First-principles data

Within HSE06, Pd replacing Ga in zinc-blende GaP is found to have a nearest-neighbour Pd–P distance, charge state -2 of 2.32 angstrom, a distance of the Pd atom from the lattice site, charge -2 of 0.05 angstrom, a nearest-neighbour Pd–P distance, charge state -3 of 2.28 angstrom and a distance of the Pd atom from the lattice site, charge -3 of 0.02 angstrom.
Within DD-RSH-CAM, Pd replacing Al in cubic AlP is found to have a nearest-neighbour Pd–P distance, charge state +1 of 2.33 angstrom, a distance of the Pd atom from the lattice site, charge +1 of 0.24 angstrom, a nearest-neighbour Pd–P distance, charge state -1 of 2.36 angstrom, a distance of the Pd atom from the lattice site, charge -1 of 0.17 angstrom, a nearest-neighbour Pd–P distance, charge state -2 of 2.36 angstrom and a distance of the Pd atom from the lattice site, charge -2 of 0.06 angstrom.